Calculated properties

1. U2Mo3Ge4 [No. 14]: r2SCAN heat of formation -0.33 eV/atom